First-principles data

We ran DFT-PBEsol on tantalum niobium carbide (TaNb₄C₅) [C2/m] and found that its ⟨d⟩ from the C site to its 6 NNs is 2.223 Å.
When tantalum niobium carbide (TaNb₂C₃) [C2/m] is calculated with DFT-r2SCAN, the ⟨d⟩ from the C site to its 6 NNs is 2.238 Å.